Computed values

With r²SCAN, we obtain for cubic Ba2SnSbO6 [Fm-3m] a shear modulus of 88 GPa and a Young's modulus of 219 GPa.

Calculations on BaSbF5 [P4/nmm] with r²SCAN+rVV10 yield a shear modulus of 17 GPa and a Young's modulus of 42 GPa.

With r²SCAN+rVV10, we obtain for orthorhombic Sr2HfTe4 [Pbam] a shear modulus of 20 GPa and a Young's modulus of 50 GPa.

With r²SCAN, we obtain for YMgAu2 [Fm-3m] a shear modulus of 21 GPa and a Young's modulus of 58 GPa.

Calculations on monoclinic BiNbO4 [C2/c] with r²SCAN yield a shear modulus of 50 GPa and a Young's modulus of 134 GPa.

With r²SCAN+U, we obtain for Co3Cm5NbO13 [P21] a shear modulus of 59 GPa and a Young's modulus of 158 GPa.

Calculations on trigonal La4OsCI2 [P-3m1] with r²SCAN yield a shear modulus of 25 GPa and a Young's modulus of 64 GPa.

Calculations on tetragonal Cs2HgSnSe4 [I-42m] with r²SCAN+rVV10 yield a shear modulus of 12 GPa and a Young's modulus of 31 GPa.

Calculations on rhombohedral Na2PdAu3 [R-3m] with r²SCAN yield a shear modulus of 37 GPa and a Young's modulus of 97 GPa.

With r²SCAN+rVV10, we obtain for In5As3P2 [R3m] a shear modulus of 31 GPa and a Young's modulus of 79 GPa.

Calculations on tetragonal GaSn2Ge2 [I-4] with r²SCAN+rVV10 yield a shear modulus of 18 GPa and a Young's modulus of 48 GPa.

Calculations on WTeSe [R3m] with r²SCAN+rVV10 yield a shear modulus of 32 GPa and a Young's modulus of 78 GPa.

With r²SCAN, we obtain for orthorhombic MgNb2O6 [Pbcn] a shear modulus of 76 GPa and a Young's modulus of 195 GPa.

Calculations on orthorhombic Sc3GeSe2 [Immm] with r²SCAN yield a shear modulus of 57 GPa and a Young's modulus of 140 GPa.

Calculations on ottemannite Sn2S3 with r²SCAN+rVV10 yield a shear modulus of 19 GPa and a Young's modulus of 48 GPa.

With r²SCAN, we obtain for tetragonal Mn5FeAs2Se2 [P4mm] a shear modulus of 18 GPa and a Young's modulus of 44 GPa.